Simulation summary

r2SCAN+rVV10 run on rhombohedral GST124(0001) on top of tetragonal KInTe₂(110), coincidence cell 2 finished: work of separation = 0.227 J/m^2, closest atomic contact across the interface = 3.54 angstrom, interfacial dipole energy = 0.647 eV
r2SCAN+rVV10 with HSE06 band edges run on orthorhombic strontium pyroniobate (010)/cubic titanium cobalt antimonide (110) junction finished: barrier height for holes going from Sr₂Nb₂O₇ to TiCoSb = -3.48 eV, barrier height for electrons going from TiCoSb to Sr₂Nb₂O₇ = -0.824 eV
r2SCAN+rVV10 with HSE06 band edges run on cubic strontium titanate (100)/cubic barium oxide (100) junction, coincidence cell 2 finished: barrier height for holes going from SrTiO₃ to BaO = -0.604 eV, barrier height for electrons going from BaO to SrTiO₃ = -0.496 eV
r2SCAN+rVV10 run on Pm-3m Ni3Si(100) on I41/amd ThCl4(101) (remark: this method failed a lab check: work of separation) finished: work of separation = 0.945 J/m^2
r2SCAN+rVV10 with HSE06 band edges run on hexagonal InGaO₃(0001)/rhombohedral yttrium oxyfluoride (0001) junction finished: barrier height for holes going from InGaO₃ to YOF = -0.686 eV, barrier height for electrons going from YOF to InGaO₃ = -4.05 eV
r2SCAN+rVV10 run on cubic niobium-germanium(111) on top of rhombohedral cesium dichloroiodide (011̄2) finished: closest atomic contact across the interface = 2.49 angstrom, interfacial dipole energy = -2.02 eV
HSE06 + spin-orbit coupling run on In₀.₃₁₂₅Al₀.₄₃₇₅Ga₀.₂₅P–gallium arsenide heterointerface on GaAs(001) finished: barrier height for electrons going from In₀.₃₁₂₅Al₀.₄₃₇₅Ga₀.₂₅P to GaAs = -0.0756 eV, barrier height for holes going from In₀.₃₁₂₅Al₀.₄₃₇₅Ga₀.₂₅P to GaAs = -0.678 eV, computed band gap Eg of In₀.₃₁₂₅Al₀.₄₃₇₅Ga₀.₂₅P = 2.06 eV, computed band gap Eg of GaAs = 1.30 eV
r2SCAN+rVV10 run on bcc tantalum(111) on top of cubic strontium fluoride (111) (remark: this method failed a lab check: work of separation) finished: work of separation = 0.894 J/m^2
r2SCAN+rVV10 run on cubic cadmium selenide (110) on top of orthorhombic LiC(011) finished: work of separation = 0.438 J/m^2, closest atomic contact across the interface = 2.31 angstrom, interfacial dipole energy = 1.74 eV
r2SCAN+rVV10 run on C2/c GdNbO4(22-1) on R-3m Sb2Te3(0001), fit 2 finished: work of separation = 0.385 J/m^2, closest atomic contact across the interface = 2.83 angstrom, interfacial dipole energy = 0.284 eV
r²SCAN run on yttrium thorium nitride YThN₂ (P4/mmm) finished: formation energy per atom = -1.82 eV per atom
r2SCAN+rVV10 run on nickel(111) bonded to cadmium fluoride (111) (remark: this method failed a lab check: a work of adhesion's change between two substrates) finished: work of separation = 0.940 J/m^2, Wad (capped at 2γ_metal) = 0.945 J/m^2, wetting angle = 128 °